{"compound": "elementary step RuF₅* + H* → RuF₄* + HF* on Ru(0001)", "method": "r2SCAN+rVV10//rev-vdW-DF2", "remark": "this method puts whole depositions too far uphill", "surface reaction energy ΔE, each adsorbate in its own cell [eV]": 0.56}
{"compound": "pristine Mo(110)", "system": "reaction MoO2Cl2 → MoOCl2* + O* at a full inhibitor layer of pyrrole (bound by pyrrole → C4H4N* + ½ H2; 4.6 per nm²), cell footprint 1.54 nm²", "method": "r2SCAN+rVV10", "remark": "not checked against measurements; includes a rearrangement of the surface; the inhibitors move aside, over an unknown barrier", "reaction energy before product desorption, relative to the separated reactants [eV]": -1.91}